Computed values

| compound | symmetry | case | functional | remark | result | experiment |
|---|---|---|---|---|---|---|
| ZnS | R3m | +4.5% biaxial strain in the (0001) plane | DD-r²SCANH | - | computed smallest valence-to-conduction band gap at the same k-point 3.379 eV | unstrained ZnS (zincblende, F-43m): band gap = 3.66 eV (300 K) |
| AlNiCu2 | Pmm2 | - | BLYP | - | computed E_gap 0.00 eV | - |
| ScInN2 | P3m1 | uniaxial [1-100] strain of -4.5% | PET-OMat-S (machine-learned potential) | - | V/N 15.1 Å³/atom | - |
| Cs2PdH4 | P42/mnm | uniaxial [001] strain of +1.2% | optPBE-vdW | - | V/N 24.8 Å³/atom | - |
| Al2B3N5 | R3m | at 20 GPa | vdW-DF2 | - | computed E_gap 3.34 eV | - |
| Na2InRhCl6 | R3 | on the lattice of Na2LiRhCl6 | HSE06 | - | average nearest-neighbor distance 2.574 Å; average In-site bond length (6 nearest neighbors) 2.525 Å | - |
| PdPt2Cu | P4/mmm | - | r²SCAN | - | V/N 14.3 Å³/atom | - |
| MgYZn2Al | I-4m2 | - | PET-OMat-S (machine-learned potential) | - | B0 64 GPa | - |
| CsKRb2Li4Te4 | I4mm | - | DD-PBE0 | - | computed E_gap 3.68 eV | - |
| Ti5MoCo4 | P4/mmm | biaxially strained by -0.75% in the (110) plane | vdW-DF-cx | - | electronic density of states near the Fermi level (within about 0.2 eV) 1.015 states/eV per atom | - |
| Bi2H2ClI3 | P3m1 | - | LDA | - | hole effective mass mh* harmonically averaged over directions 0.149 m₀ | - |
| LaZn3 | P63/mmc | - | r²SCAN | - | electronic density of states near the Fermi level (within about 0.2 eV) 0.696 states/eV per atom | - |
| NbCo2Zn | Fm-3m | - | HSE06 | doubtful | V/N 13.9 Å³/atom | - |
| TaHfMoRh | P4mm | - | r²SCAN | - | heat of formation -0.48 eV/atom | - |
| BaSrSTe | R3m | - | optPBE-vdW | without LO-TO splitting | top zone-centre optical mode 178 cm^-1 | - |
| MoPt | P4/mmm | - | PBEsol+DMFT | - | largest local d moment surviving at long times in the paramagnet 0.130 μB; largest instantaneous d-shell magnetic moment 1.770 μB; QP mass enhancement 1.110 | - |
| Th2NAsO | P3m1 | biaxially strained by +0.5% in the (0001) plane | PBE0 | - | computed smallest valence-to-conduction band gap at the same k-point 2.443 eV | - |
| CoCuAl | I4mm | - | HISS | - | computed E_gap 0.00 eV | - |
| RbLi2As | R-3m | - | WC | - | hole effective mass mh* harmonically averaged over directions 0.296 m₀; GH 13.32 GPa; polycrystalline Young's modulus (Hill) 32.52 GPa; c11 66.19 GPa; c12 10.15 GPa | - |
| NaAuF2 | R-3m | - | PBEsol | - | low-frequency dielectric constant 5.8 | - |
| InGa3Sb2As2 | Amm2 | - | PBEsol | - | V/N 27.0 Å³/atom | - |
| Li3AgSn2O6 | P21 | - | CAM-B3LYP | - | computed smallest valence-to-conduction band gap at the same k-point 4.910 eV | - |
| Tl2NaIrF6 | Fm-3m | lattice fixed to that of K2NaIrF6 | HSE06 | - | average nearest-neighbor distance 2.228 Å; average Tl-site bond length (12 nearest neighbors) 2.996 Å | - |
| MgCo3Al2 | P4/mmm | - | r²SCAN | - | electrical resistivity at 300 K 3.7 μΩ cm | - |